BiIn2Sc5 (I4/mcm, #140) | r²SCAN | average Sc Bader charge: 1.25 e | average In Bader charge: -1.99 e | average Bi Bader charge: -1.97 e
Rh2Ba6AsBr3 (C2/m, #12) | r²SCAN+rVV10 | average Ba Bader charge: 1.25 e | average Rh Bader charge: -1.60 e | average As Bader charge: -1.78 e | average Br Bader charge: -0.85 e